Crystal; System; Functional; Remark; log10 permeability in mol/(m s Pa) at 25 °C (dilute-gas limit, median of 5 cells); log10 permeability in mol/(m s Pa) at 200 °C (dilute-gas limit, median of 5 cells); log10 permeability in mol/(m s Pa) at 400 °C (dilute-gas limit, median of 5 cells)
vitreous GeS₂; one Ne atom; transition-state theory on r²SCAN on r²SCAN+rVV10 geometries; "not checked against measurements; a learned potential made the glass; uncertain by an order of magnitude or more; a real film may be far more permeable; in some cells the top is approximate, as no saddle converged, or the barrier is only a lower bound for its path"; -18.5; -16.5; -15.5